r2SCAN meta-GGA run on SiB38N37 in P3, #143 (remark: the magnetic order is undecided) finished: net magnetic moment μ = 0.01 μ_B/atom
HSE06 hybrid DFT run on Ba2Be2HfO6 in R-3m, #166 finished: theoretical band gap = 6.31 eV
r2SCAN meta-GGA run on La6Zn2O6Te2Se3 in Imm2, #44, (100) slab finished: γ_surf = 0.95 J/m^2
DFT (PBEsol) run on Hf2TaSi2 in P4/mbm finished: K0 = 176 GPa
r2SCAN meta-GGA run on Ba4As2Te in I-42d, #122, (001) slab finished: γ_surf = 0.58 J/m^2
r2SCAN meta-GGA run on NiCuBi2 in P-3m1, #164, (10-13) slab, no spin finished: WF = 4.04 eV
r2SCAN meta-GGA run on LuCuThS4 in P4122, #91, (110) slab finished: valence band maximum below the vacuum level = 4.80 eV
r2SCAN meta-GGA run on ZrFe4P2 in P42/mnm, #136, (221) slab finished: γ_surf = 1.79 J/m^2
r2SCAN meta-GGA run on BaTh5N6 in C2/m, #12 finished: ρ = 10.64 g/cm³, energy above the convex hull of competing phases = 73 meV/atom, cohesion energy = 6.62 eV per atom, DOS at EF = 0.38 per eV per atom
HSE06 hybrid DFT run on Ba4Al6O12(O2) in R3m finished: theoretical smallest direct band-gap energy Eg,dir = 4.62 eV
r²SCAN+rVV10 run on ordered Cs0.5Rb0.5CdCl3 in Pmn21, #31 finished: volume per atom = 27.9 A^3/atom
r2SCAN meta-GGA run on NaSi13C12H9 in P1, #1 finished: volume per atom = 11.8 A^3/atom